Calculated properties

gas-phase dissociative electron attachment e⁻ + AlMe3(py) → AlMe3⁻ + pyridine, py: pyridine by CCSD(T)//ωB97X-D3(BJ) (remark: not checked against measurements) => E_th (thermochemical, 0 K) 1.18 eV
gas-phase dissociative electron attachment e⁻ + TeMe(OtBu) → Te(OtBu)⁻ + CH3 by CCSD(T)//ωB97X-D3(BJ) (remark: not checked against measurements) => E_th (thermochemical, 0 K) 0.36 eV
the gas-phase ion-pair formation e⁻ + AlF3(py) → AlF3⁻ + pyridine⁺ + e⁻, py: pyridine by CCSD(T)//ωB97X-D3(BJ) (remark: not checked against measurements) => E_th (thermochemical, 0 K) 10.11 eV
the gas-phase dissociative electron attachment e⁻ + AsCl2(OiPr) → AsCl(OiPr)⁻ + Cl by B2GP-PLYP-D3(BJ)//ωB97X-D3(BJ) (remark: not checked against measurements) => E_th (thermochemical, 0 K) 2.07 eV